Simulation summary

optB88-vdW//rev-vdW-DF2 gives the surface reaction AlCl2I* → AlCl2* + I* on the Al-terminated γ-TiAl(110) surface (remark: this method puts whole depositions too far uphill) a surface reaction energy ΔE, each adsorbate in its own cell of 0.04 eV.
harmonic transition-state theory on RPBE//rev-vdW-DF2 gives *CH3CH(CH3)NC(CH3)NC(CH2)CH2 → *CH3C(CH3)NC(CH3)NC(CH2)CH2 + *H over Cu(111) a log10 of the rate constant of the forward reaction in s⁻¹ at 200 °C of 1.2, a log10 of the rate constant of the forward reaction in s⁻¹ at 300 °C of 3.3, a log10 of the rate constant of the forward reaction in s⁻¹ at 400 °C of 4.8 and a common logarithm of the rate constant of the back reaction in s⁻¹ per site, at 300 °C and unit coverages of 4.1.
B2GP-PLYP-D3(BJ)//ωB97X-D3(BJ) gives gaseous RuOI⁻ (quintet, anion of: iodooxoruthenium) (remark: the singlet is spin-contaminated, so the true gap may differ much) an electronic energy difference (singlet minus quintet) of 0.51 eV.
ωB97M-V//PBE0-D3(BJ) predicts that the gas-phase reaction SbEt3 + H2O → SbEt2(OH) + C2H6 (remark: not checked against measurements) has a reaction enthalpy ΔH_r at T = 298 K of -42.9 kJ/mol, a reaction free energy at 298 K and 1 bar of -47 kJ/mol, a reaction free energy at 500 K and 1 bar of -50 kJ/mol and a reaction free energy at 700 K and 1 bar of -52 kJ/mol.
r2SCAN+rVV10 gives a free-standing (100) film of 4 cation layers cut from tetragonal (P42/nmc) HfO2 (indexed on a 3.6 × 3.6 × 5.2 Å cell, bare) (remark: not checked against measurements; the film left that phase as it relaxed, and what it became depends on the search) a mean bond distance from surface O to its 3 nearest-neighbor cations of 2.13 Å and a mean Bader charge of 3-coordinate oxygen at the surface of -1.31 e.
rev-vdW-DF2 predicts that free-standing 1T-SnS2 monolayer with P at the Sn site (remark: such values missed their lab check) has an ε(+1/+2) − E_v of -0.83 eV, an E_c − ε(+1/+2) of 2.31 eV, a vacuum-referenced (+2/+1) charge transition level of -7.77 eV, an ε(0/+1) − E_v of 0.73 eV, a donor ionization energy (0/+1) of 0.76 eV and a vacuum-referenced (+1/0) charge transition level of -6.22 eV.
PBEsol ΔSCF on r2SCAN+rVV10 geometries gives a C atom (bonded to 2 O and C) of intact adsorbed acetic acid on am-InGaZnO4 with a surface OH concentration of 6.9 per nm² (surface coverage 0.86 nm⁻²) (remark: its lab check passed, but had no case like this; one small patch, and a learned potential made the glass; the surface is metastable, as it has a lower form; less sure, as electrons probably drifted into a level that the hole pulls down) a C 1s core-level binding energy (CLBE, from the surface's pre-adsorption vacuum level, aligned to one measured peak) of 293.83 eV.
scalar-relativistic r2SCAN predicts that the isolated neutral Li–O diatomic system (lowest electronic state found, positive when O carries the partial positive charge) has a dipole at 0.6 Å internuclear separation of 2.50 D, a dipole at 0.7 Å internuclear separation of 1.32 D, a dipole at 0.8 Å internuclear separation of -1.56 D, a dipole at 0.9 Å internuclear separation of -2.88 D, a dipole at 1 Å internuclear separation of -3.34 D and a dipole at 1.1 Å internuclear separation of -3.70 D.